Simulation summary

At the DFT-r2SCAN level, Pd incorporated on the In sublattice (next to 1 Cl and 5 I) in ordered InCl₀.₂₅I₀.₇₅ [Cmmm, #65] (1 in 16) shows a net spin moment of the cell of 1 μB and a largest spin moment on one atom of 0.592 μB.
At the DFT (LDA) level, the (100) surface of ordered In₀.₆Ga₀.₄As [C2, #5] (9.4 Å film) (remark: doubtful: the cells may differ in a second way, such as a distortion that only some of them made, so their differences needn't come from the stated change) shows an ionization potential of 5.00 eV.
At the DFT-r2SCAN level, ordered Tl₂S₀.₅Te₀.₂₅Se₀.₂₅ [P1̄, #2] shows a calculated band gap of 0.00 eV.
According to DFT-PBEsol, Sn incorporated on the Pt sublattice (site 1 of 2) in Pt₂Al [Pnma, #62] (1 in 16) has a density of states within about 0.4 eV of the Fermi level of 0.308 states/eV per atom.
At the DFT-r2SCAN level, Pt incorporated on the Mg sublattice (site 2 of 2) in Mg₂SiO₄ [P3̄m1, #164] (1 in 12) shows a net spin moment of the cell of 2 μB and a largest spin moment on one atom of 1.300 μB.
At the DFT-HSE06 level, In incorporated on the Al sublattice in Al₂Se₃ [I4₁md, #109] (1 in 16) (remark: doubtful: it includes the strain energy of another functional's geometry) shows a substitution energy of 0.89 eV.
At the DFT-HSE06 level, the (101) surface of CaWO4 [I41/a] (4.7 Å film) shows an electron affinity of 1.70 eV.
At the DFT-r2SCAN level, NiCr2TiO6 [R3] shows a largest spin moment on one atom of 2.590 μB.
At the rev-vdW-DF2 level, a 2D form of ordered HfS₀.₂Se₁.₈ [Cm, #8] (1 layer) (remark: doubtful) shows a mean electron mass of 0.34 electron masses.
At the PBEsol+D3 level, a neutral As-on-Al antisite (next to 4 As) in In3Al3P2As4 [C222] (24-atom cell, from the pure elements) (remark: doubtful: it includes the strain energy of another functional's geometry) shows a defect formation energy of 2.30 eV.
According to r2SCAN-L, the (001) surface of Cs₂HgF₄ [I4/mmm, #139] (14.2 Å film) (remark: doubtful: it includes the strain energy of another functional's geometry) has a surface energy of 0.16 J/m².
At the DFT (LDA) level, Ge substituting for B (site 2 of 2) in Ba5B4O10F2 [C2/c] (1 in 8) shows a calculated widest gap near the Fermi level of 2.475 eV and a calculated gap between filled and empty levels of 0.476 eV.
According to r2SCAN+SOC, the (100) surface of BaMg₂Ga₆ [Immm, #71] (6.5 Å film) (remark: doubtful: it includes the strain energy of another functional's geometry) has a surface energy of 0.82 J/m².
According to MS1, the (110) surface of Mg2La3In [P4/mmm] (11.0 Å film) has a density of states within about 0.2 eV of the Fermi level of 1.057 states/eV per atom.
According to PET-OMat-S (machine-learned potential), FeNi₅ [Pmmm, #47] has a bulk modulus of 183 GPa.
According to OFR2, Fe₂Zr₃Si₄ [C2/m, #12] (remark: doubtful: it includes the strain energy of another functional's geometry) has an energy of formation of -0.75 eV per atom.
At the DFT-HSE06 level, the (0001) surface of TaRh3 [R-3m] (11.0 Å film) shows a density of states within about 0.2 eV of the Fermi level of 0.695 states/eV per atom.
According to DFT-r2SCAN, the (100) surface of Cs₄RhO₄ [I4/m, #87] (8.6 Å film) (remark: not the ground state) has a surface energy of 0.38 J/m².
According to DFT-HSE06, S incorporated on the Te sublattice (4-fold site) in Sc₃Te₄ [Pbam, #55] (1 in 16) has a substitution energy of -0.93 eV.
At the PET-MAD-S 1.6 (machine-learned potential) level, the (110) surface of SrAgBi [F4̄3m, #216] (10.0 Å film) shows a surface energy of 0.59 J/m².
At the DFT-r2SCAN level, a sheet of CdCl2 [R-3m] (5 layers) shows an ionization potential of 8.30 eV.
At the DFT-r2SCAN level, La incorporated on the Y sublattice (3-fold site) in Y₂PTe [R3m, #160] (1 in 14) shows a substitution energy of 0.10 eV.
According to DFT-PBEsol, a (100) slab of BaAg₃In (about 8 Å thick, with Zn for the outermost Ag) has a calculated band gap of 0.00 eV.
At the PBEsol+DMFT level, the (110) surface of Ru₂AuAl₃ [P4/mmm, #123] (4.3 Å film) shows a calculated band gap of 0.00 eV.
According to DFT-r2SCAN, Mg incorporated on the Mn sublattice in MnPt₇ [I4/mmm, #139] (1 in 4) has a lattice constant a of 5.558 Å, a lattice constant c of 7.860 Å, a mean distance from the doped site to its 12 nearest neighbours of 2.785 Å and a change in volume per atom of 0.098 %.
According to DFT-HSE06, Ca incorporated on the Nb sublattice in A15 Nb₃Au (1 in 24) has a substitution energy of 1.31 eV.
At the DFT-HSE06 level, Ta incorporated on the W sublattice in HfWO₅ [Cc, #9] (1 in 4) shows a calculated widest gap near the Fermi level of 1.993 eV, a calculated gap between filled and empty levels of 1.782 eV, a net spin moment of the cell of 1 μB and a largest spin moment on one atom of 0.666 μB.
According to r2SCAN+D3(BJ)-ATM+SOC, a 2D form of SnTeS₄ [C2/m, #12] (2 layers) has a hole mass (harmonic mean over directions) of 0.503 m_e.
According to LDA+SOC, NbS [P6̄m2, #187] has a density of states within about 0.4 eV of the Fermi level of 0.581 states/eV per atom.
At the DFT-HSE06 level, Zn₁₂Sb₅As₃O₂₄ [P1, #1] shows a calculated band gap of 4.50 eV.
At the DFT-r2SCAN level, ZnGaBi [F4̄3m, #216] shows a longitudinal speed of sound in a polycrystal of 3.199 km/s, a transverse speed of sound in a polycrystal of 1.673 km/s and an elastic Debye temperature of 192.9 K.
At the DFT-PBEsol level, ordered Ba₀.₅Sr₀.₅Al₂O₄ [P1, #1] shows a bulk modulus of 81 GPa.